First-principles data

When rutile-type TiO2 ((111) film at -0.5% biaxial strain, space group C2/m) is calculated with GGA-PBEsol (remark: not checked against measurements; its symmetry isn't settled), the strain energy E_strain relative to the zero-stress cell is 1.9 meV per formula unit and the mean of the two in-plane principal stresses (tension taken as positive) is -2.0 GPa.